First-principles data

Formula & System & Theory & Remark & Result \\
\hline
the aqueous cleavage of the Si-N bond of Si(OH)3-NHSiH3 (a cluster model of silicon nitride) by acid hydrolysis with H3O⁺ & 3 further explicit waters, etchant at 1 mol/L, associative path & r2SCAN-D4/SMD//B3LYP-D4 & this method missed its lab check; the change with temperature is unreliable; ωB97M-V's Si-N barriers are far below those from measured etch rates & log10 of the Eyring rate constant per bond (s⁻¹) at 80 °C and 1 M etchant 5.6; log10 of the Eyring rate constant per bond (s⁻¹) at 160 °C and 1 M etchant 5.0 \\
the aqueous cleavage of the Si-N bond of Si(OH)3-N(SiH3)2 (a cluster model of silicon nitride) by NH3 & 3 further explicit waters, etchant at 1 mol/L, associative path & r2SCAN-D4/SMD//B3LYP-D4 & this method missed its lab check; the change with temperature is unreliable; ωB97M-V's Si-N barriers are far below those from measured etch rates & log10 of the Eyring rate constant per bond (s⁻¹) at 80 °C and 1 M etchant -4.7 \\
acid hydrolysis of the In–O bond in the In₂O₃ cluster model InF₂(H₂O)-OIn(OH)₂(H₂O) by aqueous H₃O⁺ & 3 extra explicit H2O, [etchant] = 1 M, hydrolysis pathway & LC-ωPBE-D3(BJ)/SMD//B3LYP-D4 & this method missed its lab check; the change with temperature is unreliable; the metal has fewer neighbors than in many solids, so may react far more easily than its film; the metal may hold too few waters; ωB97M-V's barriers on metals are below measured ones; forms with a further bridge, which can be much lower, were left out & log10 of the Eyring rate constant per bond (s⁻¹) at 80 °C and 1 M etchant 5.4; log10 of the Eyring rate constant per bond (s⁻¹) at 160 °C and 1 M etchant 6.6 \\
Si-N bond breaking in silicon nitride (modeled by the cluster SiF₃-N(SiH₃)₂) by an aqueous etchant of HF plus H₃PO₄ & 1 M pre-complexed etchant, +3 explicit H2O, associative route & r2SCAN-D4/SMD//B3LYP-D4 & this method missed its lab check; the change with temperature is unreliable; ωB97M-V's Si-N barriers are far below those from measured etch rates & log10 k (Eyring, per bond, k in s⁻¹, 80 °C, 1 M preassociated etchant) 6.0; log10 k (Eyring, per bond, k in s⁻¹, 160 °C, 1 M preassociated etchant) 6.1 \\
aqueous cleavage of the Ga-O bond of [Ga(OH)3-OSi(OH)3]⁻ (a cluster model of a silicate of Ga) by water & extra explicit H2O: 3, medium: pure water, reaction: hydrolysis & ωB97M-V/C-PCM//B3LYP-D4 & this method missed its lab check; the change with temperature is unreliable; the metal has fewer neighbors than in many solids, so may react far more easily than its film; the metal may hold too few waters; ωB97M-V's barriers on metals are below measured ones; forms with a further bridge, which can be much lower, were left out & log10 k (Eyring, per bond, k in s⁻¹, 80 °C, pure water) 1.2; log10 k (Eyring, per bond, k in s⁻¹, 160 °C, pure water) 1.5 \\
HF-mediated Si–N bond breaking with H₃O⁺ participation in the SiF₃-NH₂ cluster model of SiN_x in aqueous media & 1 M pre-complexed etchant, +3 explicit H2O, associative route & r2SCAN-D4/SMD//B3LYP-D4 & this method missed its lab check; the change with temperature is unreliable; ωB97M-V's Si-N barriers are far below those from measured etch rates & log10 k (Eyring, per bond, k in s⁻¹, 80 °C, 1 M preassociated etchant) 2.3 \\
H₃PO₄-assisted hydrolysis of the Si–N bond of Si(OH)₂-NH in the Si(OH)₂NH(SiH₂NH)₃ ring (a silicon nitride cluster model) in aqueous solution & with 3 extra explicit water molecules and 1 M etchant, via an associative route & LC-ωPBE-D3(BJ)/SMD//B3LYP-D4 & this method missed its lab check; the change with temperature is unreliable; ωB97M-V's Si-N barriers are far below those from measured etch rates & log10 of the Eyring rate constant per bond (s⁻¹) at 80 °C and 1 M etchant 4.0; log10 of the Eyring rate constant per bond (s⁻¹) at 160 °C and 1 M etchant 3.6 \\
Sn–O bond-breaking reaction of the SnO₂ model cluster Sn(OH)₃-OSn(OH)₃ with HO₂⁻ (O–O bond retained) in water & 3 additional explicit water molecules, 1 M etchant, pathway in which the metal first binds the incoming group & PBE0-D3(BJ)/SMD//B3LYP-D4 & this method missed its lab check; the change with temperature is unreliable; the metal has fewer neighbors than in many solids, so may react far more easily than its film; the metal may hold too few waters; ωB97M-V's barriers on metals are below measured ones; forms with a further bridge, which can be much lower, were left out & log10 of the Eyring rate constant per bond (s⁻¹) at 80 °C and 1 M etchant 7.5 \\
the aqueous cleavage of the Si-Si bond of Si(SiH3)(NH2)(OH)-SiH3 (a cluster model of silicon with nitrogen) by OH⁻ & 3 further explicit waters, etchant at 1 mol/L, associative path & r2SCAN-D4/SMD//B3LYP-D4 & this method missed its lab check; the change with temperature is unreliable & log10 of the Eyring rate constant per bond (s⁻¹) at 80 °C and 1 M etchant 5.0 \\
aqueous cleavage of the Al-O bond of Al(OH)2(H2O)-OSi(OH)3 (a cluster model of a silicate of Al) by oxalic acid & 3 additional explicit water molecules, 1 M etchant, pathway in which the metal first binds the incoming group & ωB97M-V/C-PCM//B3LYP-D4 & this method missed its lab check; the change with temperature is unreliable; the metal has fewer neighbors than in many solids, so may react far more easily than its film; the metal may hold too few waters; ωB97M-V's barriers on metals are below measured ones; forms with a further bridge, which can be much lower, were left out & log10 of the Eyring rate constant per bond (s⁻¹) at 80 °C and 1 M etchant 3.1 \\
H₃PO₄ attack on a Ga(OH)₂(H₂O)-AsH₂ cluster representing GaAs with Ga–As bond rupture in aqueous medium & 2 additional explicit water molecules, 1 M etchant, pathway in which the metal first binds the incoming group & ωB97M-V/C-PCM//B3LYP-D4 & this method missed its lab check; the change with temperature is unreliable; the metal has fewer neighbors than in many solids, so may react far more easily than its film; the metal may hold too few waters; ωB97M-V's barriers on metals are below measured ones & log10 of the Eyring rate constant per bond (s⁻¹) at 80 °C and 1 M etchant -0.4; log10 of the Eyring rate constant per bond (s⁻¹) at 160 °C and 1 M etchant 2.1 \\
F⁻-induced Si–Si bond scission in the silicon model cluster SiH₂(OH)–SiH₂SiH₃ in water & with 3 extra explicit water molecules and 1 M etchant, via an associative route & DLPNO-CCSD(T)/CBS//B3LYP-D4 plus ωB97M-V/SMD solvation & this method missed its lab check; the change with temperature is unreliable & log10 of the Eyring rate constant per bond (s⁻¹) at 80 °C and 1 M etchant 3.3 \\